## monoclinic Y6As3P2Te (C2/m, #12)
r²SCAN results
volume: 24.8 Å3/atom

## tetragonal ZnNi4Ca2Ge3 (P-4m2, #115)
r²SCAN results
magnitude of e²qQ/h at the Zn site: 6.60 MHz
highest nuclear quadrupole resonance frequency of zinc: 1.98 MHz

## tetragonal Ag2LaGeSi (I4mm, #107)
r²SCAN results
G-modulus: 53.4 GPa
Young's modulus E: 134 GPa
ν: 0.26
crystal density: 7.44 g cm⁻³
bulk modulus: 92.4 GPa
elastic anisotropy index Aᵁ: 0.22

## monoclinic C3H5N9O4 (P21/m, #11)
r2SCAN+rVV10 results
electron effective mass along b: 10 mₑ
electron effective mass along a direction 6° from the reciprocal axis c*: 40 mₑ